r²SCAN gives Rb2ZnSnSe4 (space group I-42m) a net magnetic moment μ of 0.00 μB/atom.

GGA-PBEsol predicts that CaNi4B (space group P6/mmm) has a net magnetic moment μ of 0.00 μB/atom.

r2SCAN+rVV10 gives Tb7CoI12 (space group R-3) (remark: 4f moments left out) a net magnetic moment μ of 0.00 μB/atom.

r2SCAN+rVV10 predicts that rock-salt LaP (space group Fm-3m) has a net magnetic moment μ of 0.00 μB/atom.

r2SCANh gives epsilon-FeSi (space group P213) a net magnetic moment μ of 0.00 μB/atom. Experiment gives FeSi (phase not stated) a saturation moment per atom of 0.1 μB (5 K, disordered alloy, per Fe atom, magnetisation measurements).

r2SCAN+rVV10 predicts that LiSrN (space group Pnma) has a net magnetic moment μ of 0.00 μB/atom.

r²SCAN gives PaNi4Pt (space group F-43m) a net magnetic moment μ of 0.14 μB/atom.

r²SCAN gives Na3CdRh8O16 (space group Pm) a net magnetic moment μ of 0.11 μB/atom.

r²SCAN gives Ca3Ni4B4N3 (space group I4/mmm) a net magnetic moment μ of 0.00 μB/atom.

r2SCAN+rVV10 gives PrScSi (space group I4/mmm) (remark: 4f moments left out) a net magnetic moment μ of 0.33 μB/atom.

r²SCAN gives UAu4 (space group I4/m) a net magnetic moment μ of 0.00 μB/atom.

HSE gives MgZnTeSe (space group R3m) a net magnetic moment μ of 0.00 μB/atom.

r2SCAN+rVV10 gives C3A (space group R-3m) a net magnetic moment μ of 0.00 μB/atom.

r2SCAN+rVV10 predicts that CaRh2 (space group Fd-3m) (remark: the magnetic order is undecided) has a net magnetic moment μ of 0.15 μB/atom.

r²SCAN predicts that IrTaO4 (space group Cmmm) has a net magnetic moment μ of 0.00 μB/atom.

r²SCAN gives CoRh2O4 (space group Fd-3m) a net magnetic moment μ of 0.00 μB/atom.

r²SCAN gives Ba6ZrO8 (space group I4/mmm) a net magnetic moment μ of 0.00 μB/atom.

r²SCAN gives La2OSe2 (space group P21/c) a net magnetic moment μ of 0.00 μB/atom.

r2SCAN+U+rVV10 gives Li5Ni2CoMn2O10 (space group P1) a net magnetic moment μ of 0.00 μB/atom.

r²SCAN predicts that Hf3Nb2Ge3 (space group P63/mcm) has a net magnetic moment μ of 0.00 μB/atom.

r²SCAN gives Fe6CoGa (space group P4/mmm) a net magnetic moment μ of 2.22 μB/atom.

r²SCAN gives Cu12RuO4(PO4)3 (space group Cm) (remark: the magnetic order is undecided) a net magnetic moment μ of 0.03 μB/atom.

r²SCAN predicts that La2Al2Ge (space group Cmcm) (remark: the magnetic order is undecided) has a net magnetic moment μ of 0.11 μB/atom.

rev-vdW-DF2 gives MgAl2Se4 (space group R-3m) a net magnetic moment μ of 0.00 μB/atom.